First-principles data

Formula  Symmetry  Case  experimental value  Functional  Result
PbBI5  I-4  -  -  r2SCAN+rVV10  conduction-band effective mass 0.58 m0
hexagonal PdSmP  P63/mmc  -  -  PBEsol, Reuss's bound at 300 K  PBEsol Reuss bulk modulus K_R at 300 K 115 GPa
hexagonal cadmium(II) telluride  P6422  -  -  r2SCAN+rVV10  magnetic moment per atom 0.00 μB per atom
Mg3Ti2B10  P6/mmm  -  -  r2SCAN with the coupling to phonons  r2SCAN Sommerfeld coefficient 6.76 mJ/(mol K²)
rhombohedral TbK2RbCl6  R3  -  -  DFT-r2SCAN  atomic volume 33.3 Å3/atom
L11 CuPt  -  -  -  r2SCAN+rVV10  width of the spectral range with hyperbolic behavior 0.00 eV; chroma 4; lightness index L* 84; CIELAB a* 0.00; CIE b* 4; lowest of the three principal plasma energies 5.18 eV
tetragonal Ni2SrSb2  I4/mmm  -  -  r2SCAN+rVV10  magnetic moment per atom 0.00 μB per atom
Rh2Lu Laves phase  -  -  -  r2SCAN+rVV10  integrated solar absorptance A_sol of an optically flat surface 33 %; −ε_1/ε_2 at 633 nm 0.50; R at 633 nm 69 %; visible light transmittance of a film 10 nm thick 18 %; difference in %R between polarizations (λ = 633 nm) 0 points; avg. imaginary dielectric constant from band-to-band transitions (800–2500 nm) 61.1
K2Na2CdP2  R-3m  element: K  -  r2SCAN+rVV10, harmonic  lowest Γ-point optical phonon frequency (r2SCAN, negative if imaginary) 53 cm^-1; r2SCAN wavenumber of the highest optical mode at Γ excluding the non-analytical term 350 cm^-1; ω_min at cell-doubling q-points (r2SCAN, negative if imaginary) 4 cm^-1; frequency of the most unstable phonon mode from r2SCAN (negative, or 0 if all modes are stable) -15 cm^-1; highest frequency in the r²SCAN phonon dispersion 388 cm^-1
LaPO4  P6222  -  LaPO4 (monoclinic, P21/c): formation enthalpy -1912.5 kJ/mol (298 K)  DFT-r2SCAN  formation energy from the elements -3.26 eV atom⁻¹
hexagonal Cu2Ac2I  P-6m2  -  -  r2SCAN+rVV10  ρ 7.89 g/cm^3; energy relative to competing phases -77 meV atom⁻¹; atomization energy per atom 4.15 eV atom⁻¹; DOS(E_F) 0.48 per eV per atom
tetragonal Pd2CaSrH4  P4/mmm  -  -  r2SCAN, harmonic  lowest Γ-point optical phonon frequency (r2SCAN, negative if imaginary) 85 cm^-1; r2SCAN wavenumber of the highest optical mode at Γ excluding the non-analytical term 1093 cm^-1; ω_min at cell-doubling q-points (r2SCAN, negative if imaginary) 52 cm^-1; frequency of the most unstable phonon mode from r2SCAN (negative, or 0 if all modes are stable) 0 cm^-1; highest frequency in the r²SCAN phonon dispersion 1093 cm^-1; r²SCAN mean phonon frequency 465 cm^-1
triclinic Ta2SrCs2O7  P-1  -  -  DFT-r2SCAN  atomic volume 21.9 Å3/atom
CsGeIO6  P312  -  -  DFT-r2SCAN  formation energy from the elements -1.15 eV atom⁻¹
tetragonal aurous chloride  I41/amd  -  -  DFT-r2SCAN  conduction-band effective mass 0.20 m0
rhombohedral YLaS2  R-3m  -  -  DFT-r2SCAN  ρ 5.22 g/cm^3; energy relative to competing phases -2 meV atom⁻¹; atomization energy per atom 5.84 eV atom⁻¹; DOS(E_F) 0.48 per eV per atom
Tc2Ir7C  P3m1  -  -  DFT-r2SCAN  formation energy from the elements -0.03 eV atom⁻¹
monoclinic BiPbNaSe3  Pm  -  -  r2SCAN+rVV10  ρ 6.85 g/cm^3; atomization energy per atom 3.26 eV atom⁻¹
monoclinic Sr3Ge2N2  P21/m  -  -  DFT-r2SCAN  current spin polarization P (majority minus minority) 0.0 %; lowest intraband plasma frequency over all polarization directions 0.49 eV; plasma frequency maximized over polarization directions 3.89 eV; ρλ product 50.9 10⁻¹⁶ Ω m²; ρ_0λ along the optimal transport axis 17.7 10⁻¹⁶ Ω m²; v_F 5.44 10⁵ m/s
NaSbSe2  C2/c  -  -  r2SCAN+rVV10  formation energy from the elements -0.75 eV atom⁻¹
PdPbSb  P213  -  -  r2SCAN with spin-orbit coupling  r2SCAN average energy separation of spin-split bands at the Fermi level 61 meV
rhombohedral Ca2Na2NCl3  R-3m  -  -  the Bethe-Salpeter equation (on r2SCAN's bands)  BSE binding energy of the lowest singlet exciton 0.825 eV; energy separation from S_1 to the first bright excitonic state 61 meV; ΔE_ST 34.6 meV
LuPd2Au  I-4m2  -  -  DFT-PBEsol  formation energy from the elements -0.84 eV atom⁻¹
TiRhAs  Pnma  -  -  DFT-r2SCAN  −ε_1/ε_2 at 633 nm 0.00; R at 633 nm 55 %; visible light transmittance of a film 10 nm thick 19 %; difference in %R between polarizations (λ = 633 nm) 12 points; avg. imaginary dielectric constant from band-to-band transitions (800–2500 nm) 37.7; ⟨σ_abs⟩/V over the 700–1350 nm band for a small sphere in H₂O 3.6 μm² per μm³